Simulation summary

| Formula | Space group | System | Method | Remark | Result |
|---|---|---|---|---|---|
| CaTi2Rh3 | P4/mmm | - | DFT-r2SCAN | - | theoretical band gap Eg 0.00 eV |
| Y₁₆Al₁₅TiO₄₈ | P1̄ | (11̄0) face | DFT-r2SCAN | - | surface formation energy 1.65 J m⁻² |
| Zn₅SeS₄ | I4̄m2 | - | DFT-r2SCAN | - | density 4.40 g/cc; energy above the convex hull of competing phases 6 meV per atom; E_coh 3.12 eV/atom |
| LiIrO₃ | Cmcm | (010) face | DFT-r2SCAN | perhaps lowered by a distortion | surface formation energy 0.61 J m⁻² |
| CsGaS₂-mC16 | C2/c | (110) face | DFT-r2SCAN | - | surface formation energy 0.13 J m⁻² |
| Mn₆FeZnN₂ | P4/mmm | - | DFT-r2SCAN | - | theoretical band gap Eg 0.00 eV |
| RhGa₁₅Ge₄Sb₈Te₄ | Cm | - | r²SCANh | - | atomic volume 27.2 Å^3/atom |
| Ca₇Zn₂₄GeO₃₂ | P1 | - | MS2 | - | density 4.88 g/cc; density of states at the Fermi energy 0.03 per eV per atom |
| Sr2Fe2OSe2F2 | I4/mmm | interstitial Br | DFT-r2SCAN | with one Se atom pushed out of its site | lattice volume expansion due to a single bromine interstitial 40.2 Å^3 |
| CaBe7Cd8Ge16P32 | I-4 | no spin | r²SCANh | - | density 4.04 g/cc |
| Ba₂₄CrSi₇O₄₀ | I4̄m2 | - | DFT-r2SCAN | - | density 5.76 g/cc; energy above the convex hull of competing phases 1 meV per atom; E_coh 5.87 eV/atom |
| α-Cs₂MoO₄ | Pnma | - | r²SCAN+rVV10 | - | magnetic moment per atom 0.00 Bohr magnetons per atom |
| FeB-type HfSi | Pnma | (210) surface, sites: 1 | RPA, on RPBE's structures | - | H adsorption energy (RPA) -0.10 eV |
| Zn₂SiO₄ | Pbca | Ta atom occupying a Si lattice site | the study of a defect (r²SCAN, against HSE06's band edges, with one trapped carrier's self-interaction removed) | - | E_f(defect) at EF = (EV + EC)/2 for the most favorable chemical potentials 0.19 eV |
| HfV₂Al₄ | I4/mmm | - | DFT-r2SCAN | - | average formation energy E_f for a vacancy set 2.39 eV |
| Lu₃NbO₇ | C222₁ | - | DFT-HSE06 | - | electron Fermi-surface complexity factor calculated with the HSE06 hybrid functional 1.1; effective mass m* of electrons along the axis of smallest mass from the HSE06 hybrid functional 0.86 m_e; effective mass m* of electrons along the axis of largest mass from the HSE06 hybrid functional 3.96 m_e; HSE06 minimum direct CB1–CB2 splitting near the CBM 0.19 eV; assured electron Fermi-surface complexity factor Nv*K* at the HSE06 level 1.1; assured conduction-band density of states effective mass at the HSE06 level 1.81 m_e |